Task: estimate the Boltzmann transport in two models of scattering (r²SCAN's bands fitted to HSE06's, with spin-orbit coupling) result for orthorhombic WTe₂ (tungsten ditelluride) [No. 62].
Answer: two-signed Seebeck coefficient at 600 K -13 μV K⁻¹

Task: estimate the Boltzmann transport in two models of scattering (r²SCAN's bands fitted to HSE06's, with spin-orbit coupling) result for TiSe3 [P21/m].
Answer: two-signed Seebeck coefficient at 600 K 80 μV K⁻¹

Q: What does Boltzmann transport in two models of scattering (r²SCAN's bands fitted to HSE06's, with spin-orbit coupling) give for monoclinic HgGeS [No. 11] (temperature: 600, bands: hse06, doping: 20)?
A: The two-signed Seebeck coefficient at 600 K is 0.0 μV K⁻¹.

Task: estimate the Boltzmann transport in two models of scattering (r²SCAN's bands fitted to HSE06's, with spin-orbit coupling) result for monoclinic HfTeS [No. 12] (temperature: 600, bands: hse06, doping: 20).
Answer: two-signed Seebeck coefficient at 600 K 33 μV K⁻¹